Relaxed structures from a DFT study of Ge on Al's site at the perfect basal screw dislocation in AlN (P63mc)

They can include metastable forms and reference structures, such as a clean host or a free molecule. Learned potentials proposed many of the starting structures, and made any amorphous part.

The defect in the dipole's cell (Al287GeN288, net moment 1 μB), relaxed in r2SCAN:
576
Lattice="16.2484 -14.9327 1.5532 16.1962 14.9327 -1.5536 0 0 12.4276" pbc="T T T"
N 22.727 7.172 -0.651
Al 10.133 7.758 -0.612
Al 20.933 7.768 -0.476
N 20.938 9.665 -0.454
N 20.929 4.706 -0.371
Al 11.943 5.279 -0.388
N 11.931 7.175 -0.439
N 17.328 7.18 -0.364
Al 15.534 7.766 -0.358
N 15.536 9.661 -0.357
Al 11.95 10.211 -0.442
Al 17.33 10.253 -0.352
N 15.539 4.686 -0.28
Al 17.329 5.285 -0.291
N 17.329 12.149 -0.282
Al 15.537 12.738 -0.255
N 11.927 2.189 -0.163
Al 20.901 2.809 -0.224
N 17.316 2.198 -0.119
Al 15.528 2.789 -0.132
N 15.555 -0.297 0.118
Al 17.34 0.3 0.092
N 20.933 -0.3 0.174
Al 11.958 0.287 0.159
Al 22.693 0.329 0.237
N 3.774 2.198 0.184
Al 29.067 2.807 0.183
Al 15.556 -2.194 0.264
N 25.394 2.199 0.324
N 11.962 -2.799 0.358
Al 20.938 -2.199 0.373
N 10.2 -0.31 0.351
Al 10.176 -2.196 0.504
Al 7.443 2.786 0.517
N 10.163 -5.271 0.627
Al 22.752 -4.676 0.602
N 22.723 -2.772 0.575
N 7.441 4.681 0.578
Al 25.447 5.272 0.61
N 26.393 -5.273 0.9
Al 6.535 -4.674 0.935
Al 9.225 5.272 0.947
N 9.216 7.173 0.929
Al 23.643 7.764 0.877
N 6.523 -2.775 0.963
Ge 26.486 -2.12 0.974
Al 23.66 2.794 1.04
N 23.66 4.689 0.979
N 20.023 7.186 1.095
Al 12.842 7.752 1.127
N 12.851 9.639 1.122
Al 20.028 10.252 1.118
Al 4.733 -2.201 1.176
N 9.178 2.184 1.234
N 12.848 4.686 1.194
Al 20.022 5.293 1.183
N 14.637 7.171 1.197
Al 18.228 7.77 1.181
N 18.232 9.665 1.192
Al 14.64 10.246 1.201
N 28.292 -2.836 1.276
N 26.436 -0.187 1.288
Al 6.481 0.322 1.306
N 18.231 4.696 1.269
Al 14.641 5.276 1.258
N 14.665 12.143 1.298
Al 18.23 12.738 1.28
N 4.72 -0.304 1.377
N 31.782 -0.295 1.448
Al 28.217 0.335 1.435
N 14.626 2.195 1.439
N 19.996 2.202 1.372
Al 12.838 2.791 1.376
Al 18.214 2.798 1.41
Al 1.123 0.301 1.466
N 14.654 -12.736 1.677
Al 18.243 -12.135 1.701
N 12.872 -0.303 1.728
N 18.245 -0.295 1.671
Al 14.65 0.294 1.654
Al 20.025 0.311 1.681
N 28.169 2.221 1.732
N 18.257 -10.237 1.841
N 14.658 -2.788 1.834
Al 18.249 -2.194 1.831
Al 4.683 2.806 1.778
N 12.876 -10.236 1.917
Al 14.667 -9.647 1.854
Al 20.048 -9.641 1.925
N 14.659 -7.753 1.916
Al 18.253 -7.162 1.928
N 18.255 -5.267 1.917
Al 14.658 -4.684 1.915
N 20.038 -2.784 1.929
Al 12.866 -2.199 1.883
N 23.733 -0.283 1.937
Al 9.222 0.271 1.897
N 6.437 2.175 1.937
Al 26.376 2.791 1.896
N 20.047 -7.748 2.013
Al 12.863 -7.168 1.989
N 12.866 -5.276 2
Al 20.051 -4.68 1.986
N 9.237 -2.78 2.102
Al 23.681 -2.176 2.115
N 26.378 4.681 2.116
Al 6.506 5.271 2.118
N 9.241 -7.761 2.174
Al 23.671 -7.168 2.222
N 23.686 -5.259 2.182
Al 9.248 -4.68 2.196
Al 25.484 -4.679 2.43
N 7.454 -5.266 2.463
N 25.502 -2.75 2.504
Al 7.455 -2.19 2.505
N 10.155 4.681 2.547
Al 22.726 5.275 2.542
N 22.727 7.173 2.456
Al 10.132 7.767 2.497
Al 20.933 7.768 2.631
N 3.824 -2.785 2.73
N 7.502 -0.295 2.713
N 22.66 2.181 2.727
N 20.93 4.706 2.736
Al 11.941 5.28 2.72
N 11.926 7.175 2.67
N 17.329 7.179 2.743
N 20.938 9.666 2.654
Al 11.941 10.242 2.657
Al 29.139 -2.186 2.833
Al 25.432 0.317 2.834
Al 10.151 2.795 2.775
N 15.539 4.687 2.828
Al 17.33 5.284 2.816
Al 15.535 7.765 2.75
N 15.54 9.658 2.753
Al 17.332 10.252 2.757
N 17.337 12.148 2.83
N 11.926 2.189 2.943
Al 20.904 2.809 2.883
Al 15.551 12.74 2.863
N 2.027 -0.295 2.994
N 29.112 -0.291 2.964
Al 3.809 0.309 2.978
Al 30.891 0.304 3.025
N 17.316 2.198 2.988
Al 15.528 2.79 2.976
N 17.344 -12.734 3.231
Al 15.557 -12.138 3.246
N 15.556 -0.297 3.225
Al 17.341 0.3 3.199
N 20.942 -0.303 3.28
Al 11.957 0.288 3.265
Al 22.699 0.328 3.342
N 3.775 2.2 3.29
Al 29.07 2.807 3.302
N 15.565 -10.241 3.392
Al 17.356 -9.646 3.401
N 17.349 -2.783 3.392
Al 15.556 -2.195 3.37
N 20.958 -10.228 3.478
Al 11.968 -9.651 3.5
N 17.353 -7.751 3.474
Al 15.559 -7.163 3.469
N 15.56 -5.27 3.469
Al 17.354 -4.678 3.462
N 11.962 -2.799 3.464
Al 20.963 -2.201 3.474
N 10.199 -0.311 3.458
N 25.396 2.205 3.454
N 11.954 -7.754 3.55
Al 20.961 -7.164 3.58
N 20.97 -5.264 3.555
Al 11.96 -4.691 3.561
Al 10.176 -2.196 3.611
Al 7.441 2.787 3.622
Al 10.158 -7.169 3.711
N 10.163 -5.272 3.733
Al 22.766 -4.672 3.712
N 22.769 -2.769 3.67
N 7.439 4.684 3.682
Al 25.447 5.273 3.716
N 22.755 -7.76 3.752
N 26.387 -5.261 4.014
Al 6.536 -4.674 4.042
N 9.215 7.173 4.034
Al 23.643 7.764 3.984
N 6.523 -2.775 4.071
N 23.659 4.691 4.086
Al 9.225 5.273 4.052
Al 26.425 -2.177 4.159
Al 23.657 2.797 4.154
N 20.024 7.186 4.202
Al 12.837 7.763 4.23
N 12.842 9.656 4.219
Al 20.028 10.252 4.225
N 28.199 -2.795 4.324
Al 4.733 -2.201 4.284
N 26.432 -0.299 4.342
N 9.176 2.184 4.34
N 12.847 4.685 4.3
Al 20.022 5.293 4.29
N 14.632 7.175 4.303
Al 18.229 7.77 4.289
N 18.233 9.664 4.301
Al 14.636 10.247 4.306
Al 6.481 0.322 4.413
N 18.231 4.695 4.377
Al 14.639 5.279 4.365
N 14.64 12.144 4.392
Al 18.233 12.738 4.391
N 4.72 -0.303 4.484
Al 28.19 0.301 4.529
N 14.625 2.194 4.546
N 19.997 2.2 4.478
Al 12.838 2.791 4.483
Al 18.216 2.797 4.517
N 31.789 -0.294 4.559
Al 1.128 0.302 4.576
N 14.66 -12.731 4.787
Al 18.244 -12.134 4.807
N 12.872 -0.304 4.834
N 18.248 -0.296 4.777
Al 14.65 0.294 4.76
Al 20.029 0.309 4.786
N 28.152 2.2 4.838
N 18.258 -10.236 4.947
N 14.657 -2.789 4.94
Al 18.256 -2.195 4.933
Al 4.682 2.805 4.885
N 12.876 -10.236 5.03
Al 14.668 -9.648 4.962
Al 20.049 -9.641 5.031
N 14.659 -7.753 5.023
Al 18.255 -7.162 5.034
N 18.259 -5.266 5.022
Al 14.658 -4.684 5.022
N 20.051 -2.784 5.027
Al 12.866 -2.2 4.989
N 23.73 -0.285 5.043
Al 9.222 0.271 5.004
N 6.436 2.175 5.042
Al 26.374 2.806 5.011
N 20.05 -7.747 5.116
Al 12.863 -7.168 5.096
N 12.866 -5.276 5.107
Al 20.056 -4.681 5.091
N 9.237 -2.78 5.209
Al 23.682 -2.184 5.246
N 26.378 4.689 5.226
Al 6.505 5.268 5.224
N 9.241 -7.76 5.28
Al 23.669 -7.169 5.332
N 23.678 -5.266 5.293
Al 9.248 -4.68 5.303
N 7.454 -5.266 5.571
Al 25.471 -4.678 5.558
N 25.463 -2.777 5.639
Al 7.455 -2.19 5.612
N 22.727 7.173 5.564
Al 10.13 7.761 5.606
N 10.156 4.679 5.652
Al 22.727 5.275 5.651
Al 20.933 7.768 5.739
N 3.826 -2.785 5.839
N 7.502 -0.295 5.82
N 22.659 2.181 5.834
N 20.93 4.705 5.843
Al 11.942 5.28 5.826
N 11.927 7.176 5.775
N 17.328 7.179 5.849
N 20.939 9.666 5.761
Al 11.932 10.239 5.764
Al 29.098 -2.196 5.908
Al 25.447 0.28 5.898
Al 10.151 2.794 5.88
N 15.538 4.688 5.934
Al 17.329 5.284 5.922
Al 15.533 7.766 5.856
N 15.535 9.661 5.858
Al 17.329 10.253 5.863
N 17.326 12.149 5.934
N 11.926 2.188 6.049
Al 20.903 2.808 5.99
Al 15.533 12.738 5.964
N 2.029 -0.296 6.104
N 29.102 -0.299 6.062
Al 3.81 0.308 6.087
Al 30.88 0.298 6.129
N 17.316 2.198 6.093
Al 15.528 2.79 6.082
N 17.347 -12.733 6.339
N 15.556 -0.297 6.33
Al 17.341 0.3 6.304
Al 15.56 -12.137 6.356
N 20.942 -0.301 6.387
Al 11.957 0.287 6.372
N 3.775 2.198 6.397
Al 29.064 2.795 6.406
N 15.566 -10.241 6.5
Al 17.357 -9.647 6.509
N 17.35 -2.783 6.493
Al 15.557 -2.195 6.475
Al 22.702 0.326 6.453
N 25.401 2.189 6.549
N 20.956 -10.23 6.584
Al 11.969 -9.646 6.61
N 17.354 -7.752 6.579
Al 15.559 -7.164 6.576
N 15.561 -5.27 6.576
Al 17.354 -4.679 6.566
N 11.962 -2.8 6.571
Al 20.953 -2.2 6.583
N 10.199 -0.311 6.565
N 11.955 -7.752 6.658
Al 20.959 -7.167 6.688
N 20.964 -5.269 6.663
Al 11.96 -4.691 6.668
Al 10.177 -2.196 6.717
Al 7.441 2.783 6.727
Al 10.157 -7.169 6.818
N 10.163 -5.272 6.84
Al 22.758 -4.674 6.822
N 22.745 -2.773 6.781
N 7.437 4.677 6.787
Al 25.447 5.275 6.825
N 22.752 -7.765 6.858
N 26.384 -5.273 7.127
Al 6.536 -4.674 7.149
N 9.21 7.16 7.139
Al 23.643 7.765 7.092
N 6.524 -2.775 7.178
N 23.661 4.687 7.193
Al 9.222 5.264 7.158
Al 26.401 -2.194 7.255
Al 23.662 2.79 7.258
N 20.023 7.185 7.309
Al 12.836 7.761 7.336
N 12.84 9.653 7.325
Al 20.027 10.252 7.332
N 28.186 -2.8 7.421
Al 4.734 -2.201 7.391
N 26.425 -0.309 7.434
N 9.177 2.183 7.446
N 12.848 4.683 7.405
Al 20.022 5.292 7.396
N 14.632 7.174 7.409
Al 18.228 7.77 7.395
N 18.232 9.665 7.407
Al 14.631 10.247 7.412
Al 6.481 0.321 7.521
N 18.23 4.696 7.483
Al 14.638 5.279 7.471
N 14.629 12.143 7.498
Al 18.228 12.738 7.495
N 4.721 -0.304 7.592
Al 28.182 0.288 7.63
N 19.996 2.201 7.584
Al 12.838 2.789 7.588
Al 18.214 2.797 7.624
N 31.78 -0.296 7.664
Al 1.121 0.3 7.683
N 14.626 2.193 7.652
N 14.655 -12.735 7.891
Al 18.244 -12.136 7.916
N 12.873 -0.304 7.941
N 18.245 -0.295 7.882
Al 14.651 0.293 7.866
Al 20.026 0.31 7.891
N 28.151 2.19 7.944
N 14.659 -2.789 8.046
Al 18.246 -2.194 8.039
Al 4.681 2.802 7.993
N 12.874 -10.243 8.136
N 18.256 -10.238 8.055
Al 14.666 -9.651 8.07
Al 20.048 -9.644 8.138
N 14.658 -7.755 8.13
Al 18.253 -7.163 8.141
N 18.254 -5.269 8.129
Al 14.659 -4.684 8.128
N 20.033 -2.786 8.129
Al 12.866 -2.2 8.096
Al 9.222 0.271 8.111
Al 26.374 2.795 8.112
N 20.047 -7.751 8.222
Al 12.863 -7.167 8.203
N 12.866 -5.275 8.214
Al 20.049 -4.683 8.197
N 23.72 -0.293 8.151
N 6.436 2.174 8.15
N 9.238 -2.78 8.316
N 26.378 4.683 8.331
Al 6.502 5.26 8.329
N 9.24 -7.759 8.388
Al 23.666 -7.176 8.439
N 23.672 -5.273 8.4
Al 9.248 -4.68 8.41
Al 23.671 -2.193 8.35
N 7.455 -5.266 8.678
Al 25.466 -4.681 8.666
N 25.453 -2.782 8.737
Al 7.456 -2.191 8.719
N 22.727 7.172 8.67
Al 10.131 7.743 8.706
N 10.155 4.679 8.761
Al 22.727 5.272 8.757
Al 20.933 7.767 8.845
N 3.822 -2.785 8.944
N 7.503 -0.296 8.928
N 22.658 2.179 8.94
N 20.93 4.705 8.95
Al 11.943 5.275 8.932
N 11.93 7.168 8.881
N 20.938 9.665 8.867
Al 11.925 10.229 8.872
Al 29.081 -2.206 9.011
Al 25.44 0.267 8.995
Al 10.151 2.793 8.988
N 15.538 4.687 9.04
Al 17.329 5.285 9.029
N 17.328 7.18 8.956
Al 15.533 7.766 8.962
N 15.536 9.661 8.963
Al 17.328 10.253 8.968
N 17.325 12.149 9.039
Al 20.903 2.807 9.097
Al 15.531 12.737 9.066
N 2.026 -0.297 9.21
N 29.09 -0.307 9.171
Al 3.807 0.307 9.194
Al 30.87 0.293 9.235
N 11.927 2.188 9.157
N 17.316 2.198 9.201
Al 15.528 2.79 9.188
N 17.344 -12.735 9.445
N 15.556 -0.297 9.438
Al 17.34 0.3 9.411
Al 15.556 -12.141 9.462
N 20.932 -0.3 9.492
Al 11.958 0.287 9.479
N 3.774 2.197 9.505
Al 29.06 2.79 9.511
N 15.564 -10.244 9.608
Al 17.356 -9.648 9.616
N 17.348 -2.784 9.603
Al 15.556 -2.195 9.583
Al 22.696 0.324 9.558
N 20.953 -10.234 9.692
Al 11.969 -9.651 9.716
N 17.353 -7.753 9.687
Al 15.559 -7.165 9.683
N 15.559 -5.271 9.683
Al 17.353 -4.68 9.674
N 11.963 -2.799 9.678
Al 20.931 -2.199 9.682
N 10.2 -0.31 9.672
N 25.4 2.184 9.652
N 11.954 -7.755 9.764
Al 20.955 -7.171 9.794
N 20.953 -5.274 9.768
Al 11.96 -4.69 9.775
Al 10.177 -2.195 9.824
Al 7.441 2.785 9.836
Al 10.158 -7.169 9.925
N 10.163 -5.271 9.948
Al 22.747 -4.683 9.927
N 22.705 -2.781 9.868
N 7.437 4.681 9.897
Al 25.446 5.274 9.93
N 22.745 -7.778 9.96
N 26.386 -5.304 10.221
Al 23.643 7.764 10.198
Al 6.535 -4.673 10.256
N 6.523 -2.774 10.284
N 23.661 4.685 10.299
Al 9.223 5.266 10.268
N 9.21 7.165 10.25
Al 26.372 -2.212 10.373
Al 23.662 2.788 10.363
N 20.023 7.185 10.415
Al 12.84 7.756 10.44
N 12.845 9.648 10.429
Al 20.027 10.252 10.438
N 28.172 -2.812 10.534
Al 4.733 -2.201 10.497
N 26.408 -0.318 10.549
N 12.848 4.684 10.514
Al 20.021 5.292 10.503
N 14.635 7.172 10.516
Al 18.228 7.77 10.501
N 18.231 9.665 10.513
Al 14.634 10.249 10.517
Al 6.481 0.322 10.627
N 9.177 2.184 10.554
N 18.23 4.696 10.59
Al 14.64 5.277 10.579
N 14.633 12.145 10.602
Al 18.228 12.738 10.6
N 4.72 -0.304 10.698
Al 28.17 0.281 10.741
N 19.995 2.202 10.692
Al 12.838 2.79 10.696
Al 18.214 2.798 10.731
N 31.778 -0.297 10.769
Al 1.119 0.299 10.788
N 14.626 2.194 10.759
N 14.652 -12.738 10.998
Al 18.242 -12.137 11.022
N 12.872 -0.304 11.048
N 18.243 -0.295 10.991
Al 14.651 0.294 10.974
Al 20.024 0.311 11
Al 18.246 -2.194 11.15
N 28.148 2.189 11.052
Al 4.681 2.803 11.1
N 12.873 -10.246 11.242
N 18.256 -10.238 11.162
Al 14.665 -9.652 11.176
Al 20.048 -9.644 11.246
N 14.658 -7.756 11.237
Al 18.253 -7.163 11.249
N 18.253 -5.269 11.237
Al 14.659 -4.683 11.236
N 14.658 -2.788 11.154
N 20.035 -2.785 11.245
Al 12.866 -2.199 11.203
Al 9.222 0.271 11.218
Al 26.373 2.801 11.214
N 20.047 -7.751 11.333
Al 12.863 -7.167 11.309
N 12.866 -5.275 11.321
Al 20.049 -4.683 11.306
N 23.708 -0.292 11.258
N 6.436 2.175 11.258
N 9.238 -2.779 11.423
Al 23.612 -2.197 11.426
N 26.379 4.687 11.436
Al 6.503 5.263 11.443
N 9.24 -7.759 11.494
Al 23.653 -7.197 11.543
N 23.638 -5.315 11.504
Al 9.248 -4.679 11.516
Al 25.433 -4.737 11.74
N 25.298 -2.899 11.702
N 7.454 -5.266 11.784
Al 7.455 -2.19 11.826
N 10.156 4.68 11.869
Al 22.727 5.273 11.862
N 7.502 -0.295 12.034
N 22.655 2.181 12.048
N 3.822 -2.785 12.05
Al 29.083 -2.2 12.114
Al 25.432 0.287 12.104
Al 10.152 2.794 12.096
N 2.026 -0.296 12.315
N 29.09 -0.302 12.284
Al 3.808 0.308 12.3
Al 30.874 0.294 12.34
N 17.343 -12.735 12.552
Al 15.556 -12.142 12.567
N 15.565 -10.244 12.713
Al 17.356 -9.648 12.722
N 17.348 -2.783 12.713
N 20.954 -10.233 12.8
Al 11.969 -9.645 12.819
N 17.353 -7.753 12.795
Al 15.559 -7.164 12.79
N 15.56 -5.27 12.79
Al 17.353 -4.679 12.782
N 11.954 -7.751 12.87
Al 20.957 -7.167 12.903
N 20.957 -5.269 12.879
Al 11.96 -4.691 12.882
Al 10.157 -7.169 13.032
N 22.747 -7.774 13.082
